boron arsenide (BAs) (space group P6₃/mmc), 2D sheet, number of layers: 2
functional: HSE06 hybrid DFT
electron affinity χ: 4.60 eV

Na₂Li₄MnCl₈ (space group I4/mmm)
functional: MACE-MPA-0 (machine-learned potential)
Hill-averaged shear modulus G_H: 13.15 GPa
E_Hill: 33.50 GPa
highest zone-center phonon frequency of the computed cell: 311.3 cm-1
Na₆MnCl₈–Li₆MnCl₈ mixing energy (Fm-3m endmembers as reference): 23.27 meV per atom
Poisson's ratio (Voigt–Reuss–Hill average): 0.274
v_L (polycrystal): 4.374 km/s

Pt₂CdSn (space group P-6m2), (11-20) facet, 4.1 Å slab
functional: DFT (PBE)
remark: doubtful
mean density of states in a window of roughly ±0.2 eV centred on E_F: 0.619 states/eV per atom

In₆Se₃TeS₂ (space group Cm)
functional: PBE+D3(BJ)
D_calc: 5.259 g/cc
average nearest-neighbor distance ⟨d_NN⟩: 2.627 Å
length of lattice vector a: 6.979 Å
lattice parameter b: 12.08 Å
c-axis length: 8.674 Å
β angle of the conventional unit cell: 105.2 degrees